DFT results

monoclinic Ga2 S1 Se3 Zn1 (space group Cm) / PET-OMat-S+D3(BJ) (machine-learned potential) / transverse wave speed cT in a polycrystalline solid 2.382 km/s / elastic-constant Debye temperature TD 277.6 K
tetragonal strontium aluminum niobate (Sr2AlNbO6) (space group I4/m), +2.4% uniaxial strain along [110], other dimensions held / DFT-PBEsol / static relative permittivity 33.4 [experiment: unstrained SrAl0.5Nb0.5O3 (alloy, cubic perovskite, Fm-3m): static permittivity = 18.7 (90 K, at 10 kHz)]
MgCu2SnTe4 (space group I-4) / DFT-r2SCAN / calculated density 5.409 g/cm3 / mean distance to the closest neighbouring atom 2.635 Å / a-axis length 6.210 Å / unit-cell parameter c 12.43 Å / average distance from the Cu site to its 4 nearest neighbors 2.587 Å
orthorhombic Ba2 Na1 Sr1 (space group Cmmm) / DFT-r2SCAN / electron-phonon coupling constant λ 0.321 / electron MFP at 300 K 7.320 nm
orthorhombic barium carbonate (BaCO3) (space group Imm2) / DFT-HSE06 / calculated bandgap 5.97 eV
SnPb5SiC (space group I-4) / DFT-HSE06 / E_f 0.68 eV/atom
In2Al4P5As (space group P3m1) / DFT (LDA) / orientationally averaged effective hole mass (harmonic average) 0.293 m0
AlTe (space group R-3m) / PBEsol on HSE06 bands with spin–orbit coupling / direction-averaged μe at 300 K 97.22 cm2/V·s / μn (⊥ c, T = 300 K) 79.08 cm2/V·s / electron mobility along the c axis at 300 K 133.5 cm2/V·s / hole mobility at 300 K averaged over x, y and z 198.3 cm2/V·s / hole mobility in the ab plane at 300 K 90.56 cm2/V·s / out-of-plane (c-axis) hole mobility at 300 K 413.9 cm2/V·s
hexagonal Mn3 Pb1 (space group P63/mmc) / HISS (remark: doubtful) / frequency of the lowest Γ-point optical mode (negative values denote imaginary frequencies) 62.73 cm^-1
tetragonal Li2 Mg1 S4 Sn1 (space group I-42m) / DFT-PBEsol / static relative permittivity 7.4
Hg4S3Te (space group P3m1) / DFT-PBEsol / mean atomic volume 27.5 Å³ per atom
triclinic In1 S1 Sc1 Se3 Zn1 (space group P1) / SevenNet-l3i5 (machine-learned potential) / mean atomic volume 28.1 Å³ per atom
rhombohedral Hg1 Mg1 S5 Zn3 (space group R3m), on the lattice of CdHgZn3S5 / DFT-r2SCAN / mean distance to the closest neighbouring atom 2.384 Å / average distance from the Mg site to its 4 nearest neighbors 2.446 Å
cubic Hf1 Nb2 O7 (space group Pa-3) / DFT-r2SCAN / mean atomic volume 19.4 Å³ per atom
monoclinic Cd1 Ga1 In1 Se2 Te2 (space group C2), at 1 GPa / DFT-PBEsol / frequency of the lowest Γ-point optical mode (negative values denote imaginary frequencies) 47.78 cm^-1
Cu8Ga (space group I4/mmm), on the lattice of Pd8Ga / DFT-HSE06 / calculated bandgap 0.00 eV